At the r2SCAN meta-GGA level, a neutral tin vacancy (V_Sn) (next to 4 Si) in Ge1 Si2 Sn3 (I-4m2, No. 119) (cell size N_atoms = 30) (remark: doubtful) shows a net spin moment of the cell of 0.251 μB and a largest spin moment on one atom of 0.110 μB. According to r2SCAN meta-GGA, a neutral manganese-on-chromium antisite (Mn_Cr) in Al1 Cr3 Mn2 Se8 (R-3m, No. 166) (cell size N_atoms = 28) has a net spin moment of the cell of 39 μB and a largest spin moment on one atom of 4.367 μB. At the r2SCAN meta-GGA level, cadmium incorporated on the gallium sublattice (Cd_Ga) in Ga3 O14 Sb1 Si2 Sr3 (P321, No. 150) (11.1% Cd substitution) shows a net spin moment of the cell of 1 μB and a largest spin moment on one atom of 0.218 μB. At the mBEEF level, a neutral yttrium vacancy (V_Y) (site 1 of 2) in Al1 N6 Sc3 Y2 (C2, No. 5) (cell size N_atoms = 48) (remark: doubtful: the moment doesn't fit the electron count, so bands are partly filled on this k-mesh) shows a net spin moment of the cell of 1.63 μB and a largest spin moment on one atom of 0.426 μB. At the DFT (PBEsol) level, phosphorus incorporated on the sulfur sublattice (P_S) (5-fold site) in Cl1 Mn1 S2 Sb1 (Pnma, No. 62) (1 of 16 replaced) (remark: not the ground state) shows a net spin moment of the cell of 39 μB and a largest spin moment on one atom of 4.260 μB. According to DFT-LDA, bismuth incorporated on the calcium sublattice (Bi_Ca) in a sheet of Ca1 I1 Mg1 Sb1 (1 of 8 replaced) (remark: doubtful) has a net spin moment of the cell of 0.461 μB and a largest spin moment on one atom of 0.090 μB. At the r2SCAN meta-GGA level, a neutral neptunium vacancy (V_Np) in Al3 Np1 (Pm-3m, No. 221) (cell size N_atoms = 32) (remark: doubtful: the moment doesn't fit the electron count, so bands are partly filled on this k-mesh) shows a net spin moment of the cell of 2.558 μB and a largest spin moment on one atom of 3.826 μB. At the r2SCAN meta-GGA level, a neutral iron vacancy (V_Fe) in huntite-type LaFe3B4O12 (cell size N_atoms = 40) (remark: not the ground state) shows a net spin moment of the cell of 22 μB and a largest spin moment on one atom of 4.001 μB. At the DFT (PBEsol) level, a neutral copper-on-tellurium antisite (Cu_Te) in Cu2 Rb2 S1 Te1 (Amm2, No. 38) (cell size N_atoms = 36) shows a net spin moment of the cell of 1 μB and a largest spin moment on one atom of 0.101 μB. According to DFT (PBEsol), a neutral antimony vacancy (V_Sb) in Cl1 O2 Sb1 Sr1 (Cmcm, No. 63) (cell size N_atoms = 30) has a net spin moment of the cell of 1 μB and a largest spin moment on one atom of 0.107 μB. At the DFT-LDA level, a neutral native magnesium interstitial (Mg_i) in Cd4 Mg2 S5 Se1 (Cm, No. 8) (cell size N_atoms = 36) (remark: doubtful) shows a net spin moment of the cell of 0.000 μB. At the r2SCAN meta-GGA level, Bi substituting for Ti in MgLu2TiO6 (P21/c) (1 in 4) shows a net spin moment of the cell of 1 μB and a largest spin moment on one atom of 0.173 μB.